With r²SCAN, we obtain for a (001)-oriented surface of Ag2In (Cmcm, #63) (12.0 Å film) a ⟨dNN⟩ of 2.934 angstrom, a film thickness (nucleus to nucleus) of 10.07 angstrom and a minimum interatomic distance of 2.929 angstrom.
Calculations on a neutral silicon-on-titanium antisite defect in HfTiSi4 (Pmma, #51) (48-atom cell) with HSE yield an average DOS within approximately ±0.4 eV of the Fermi level of 0.201 states/eV per atom.
With rMGGAC, we obtain for the (100) surface of SnAs (I4mm) (9.9 Å film) an electron work function of 5.09 eV.
Calculations on a neutral tantalum vacancy (site 1 of 2) in Ta2W2S3Se5 (Pm, #6) (24-atom cell, from the pure elements) with MACE-MPA-0 (machine-learned potential) (remark: doubtful: it includes the strain energy of another functional's geometry) yield a ΔEf of 4.22 eV.
With r²SCAN+SOC, we obtain for a (110)-oriented surface of Nb3In (P4/mmm, #123) (12.0 Å film) an electron work function of 4.65 eV.
Calculations on indium-site tin in PdZnIn4 (P4/mmm, #123) (1 in 16) with r²SCAN+SOC yield an average DOS within approximately ±0.4 eV of the Fermi level of 0.322 states/eV per atom.
Calculations on a (110)-oriented surface of MnNiN2 (I-42d, #122) (9.0 Å film) with HSE yield a calculated VBM–CBM gap of 0.00 eV.
With HSE, we obtain for a (10-11)-oriented surface of MgMn2F6 (R-3, #148) (9.2 Å film) a specific surface energy of 0.36 J m-2.